Simulation summary

Pca2_1 Hf0.5Zr0.5O2 (110) slab in vacuum (8 cation layers), P ∥ c, alternating Hf/Zr planes, 1 O_ads (peroxo) per face per 37 Å² by r2SCAN+rVV10 (remark: not checked against measurements) -> mean cation–anion bond length in cation layer 1 (numbered from the surface, average of the two faces) 2.107 angstrom, mean cation–anion bond length in cation layer 2 (numbered from the surface, average of the two faces) 2.121 angstrom, mean cation–anion bond length in cation layer 3 (numbered from the surface, average of the two faces) 2.137 angstrom, mean cation–anion bond length in cation layer 4 (numbered from the surface, average of the two faces) 2.136 angstrom